crystal & space group & theory & formation energy [eV/atom] \\
\hline
Er₂GeCl₂ & #164 & r2SCAN+rVV10 & -1.94 \\
TlRbAs₂O₆ & #15 & DFT (r2SCAN) & -1.43 \\
KNO & #12 & DFT (r2SCAN) & -0.84 \\
BaYMn2O6 & C2/m & r2SCAN+U & -2.73 \\
CaTl₂GeCl₆ & #148 & r2SCAN+rVV10 & -1.59 \\
WZn₂AgO₆ & #14 & DFT (r2SCAN) & -1.54 \\
SnAlS₂ & #15 & r2SCAN+rVV10 & -0.82 \\
AuMg₄Sc₅ & #123 & DFT (r2SCAN) & -0.21 \\